Computed values

HSE06 hybrid DFT run on tetragonal BaZnAl3 (I4mm, #107), substitutional germanium impurity at the aluminum site (Ge(Al)) (5-fold site), 1 in 15 finished: substitution energy = -0.51 eV
r2SCAN meta-GGA run on alpha-gallium sesquioxide finished: calculated band gap = 3.55 eV [observed: band gap = 5.1 eV (α, corundum)]
GGA-PBEsol run on tetragonal Y2Sc3 (I4/mmm, #139), (110)-oriented surface, 7.1 Å film finished: near-Fermi-level density of states (DOS, window half-width ≈ 0.2 eV) = 2.595 states/eV per atom
GGA-PBEsol run on tetragonal Cs3H2F (I4/mmm, #139), (100)-oriented surface, 4.3 Å film finished: VBM depth below vacuum = 3.04 eV